formula, space group, case, measured, functional, remark, result
cubic CaYCu4, F-43m, -, -, LDA, -, heat of formation -0.13 eV atom⁻¹
Ba2MgSe2Cl2, I4/mmm, -, -, r²SCAN+rVV10+SOC, -, volume 30.1 Å³/atom
tetragonal GaAl2P2Sb, I-4m2, -, -, HSE12, -, calculated smallest direct gap 2.002 eV
Cs2TeCl2Br4, I4/mmm, on the lattice of Rb2TeCl2Br4, -, GGA-PBEsol, without LO-TO splitting, highest-frequency Γ mode without LO–TO splitting 254 1/cm
rhombohedral SnSiSe3, R-3, -, -, LDA, -, volume 23.8 Å³/atom
6H-SiC, -, (11-20)-plane biaxial strain: +3%, "unstrained SiC (6H, P63mc): band gap 3.0 eV (298 K)", HSE, -, calculated E_gap 2.61 eV
monoclinic CsK3Au2Sb2, Pm, -, -, r²SCAN+D4, -, calculated E_gap 1.13 eV
tetragonal Ti5Ru4Al, P4/mmm, -, -, LDA, doubtful: it includes the strain energy of another functional's geometry, heat of formation -0.64 eV atom⁻¹